First-principles data

* Ag2SnTe3 (Fdd2), (010) surface, 13.5 Å film: GGA-PBEsol electron affinity 4.64 eV
* cubic copper(I) oxide (Cu2O) (Pn-3m), (3 1 1) surface plane, 6.4 Å film: GGA-PBEsol electron affinity 4.23 eV [experimental value: Cu2O (cuprite, Pn-3m): electron affinity 3.1 eV (300 K, approximate)]
* trigonal PtSnMoS6 (P312), atomically thin sheet, 3 layers: HSE electron affinity 5.63 eV
* Cs3K2AuAs2, (11-20) slab, about 9 Å thick (on the ordered crystal's own axes): HSE electron affinity 1.88 eV
* orthorhombic Ca2BN2F(0 0 1) surface (Pnma), 14.9 Å film: r2SCAN+D4 electron affinity 1.77 eV
* rhombohedral TlAsTe2(11-20) surface (R3m), 6.2 Å film: GGA-PBEsol electron affinity 4.19 eV
* monoclinic Al3B5N5P3 (Cm), atomically thin sheet, 1 layer: HSEsol (remark: doubtful) electron affinity 3.76 eV
* monoclinic ordered Hf0.6Ti0.4Se2 (C2/m), atomically thin sheet, 1 layer: r2SCAN+D3(BJ)-ATM electron affinity 5.34 eV
* rhombohedral ordered Hg0.5Zn0.5O(10-10) surface (R-3m), 5.5 Å film: HSE03 electron affinity 4.80 eV
* monoclinic BeCuGaSe3(0 1 0) surface (Cm), 7.7 Å film: PBEsol+U electron affinity 3.71 eV
* monoclinic Ta2W3S8Se2 (Cm), atomically thin sheet, 1 layer: HSE06+D3(BJ) electron affinity 5.48 eV
* trigonal KScSe2(10-10) surface (P-3m1), 13.6 Å film: r²SCAN electron affinity 3.22 eV
* monoclinic Bi2Te2Se(0 1 0) surface (P2_1/m), 8.7 Å film: HSE electron affinity 4.62 eV
* orthorhombic RbAgH2Br4(1 0 0) surface (I222), 9.2 Å film: HLE16 electron affinity 3.46 eV
* SrSbO2Cl (P21/m), (010) surface, 6.2 Å film: SCAN+rVV10 electron affinity 1.80 eV
* monoclinic silver permanganate (AgMnO4) (P2_1/c), (0 1 0) surface plane, 12.5 Å film: HSE electron affinity 5.17 eV
* CuPt-ordered Ga2PAs (R3m), (11-20) surface, 5.9 Å film: LDA electron affinity 5.19 eV
* Zn2SnGeAs4 (I-4), (100) surface, 5.7 Å film: r2SCAN+D3(BJ) electron affinity 4.89 eV
* triclinic Sr2CrN3(0 0 1) surface (P-1), 18.1 Å film: HSE electron affinity 1.79 eV
* monoclinic PbAl2TiO6(0 0 1) surface (C2/c), 5.5 Å film: HSE electron affinity 2.34 eV
* tetragonal MgBeSe2(1 1 0) surface (I-42d), 6.0 Å film: GGA-PBEsol electron affinity 3.57 eV
* Cu4ZrS4 (I-42m), (001) surface, 16.0 Å film: HSE electron affinity 4.27 eV
* orthorhombic zinc germanium nitride(0 1 0) surface, 12.8 Å film: HSE electron affinity 3.91 eV
* monoclinic LaZrTe3(1 1 0) surface (C2/m), 7.8 Å film: r²SCAN electron affinity 4.49 eV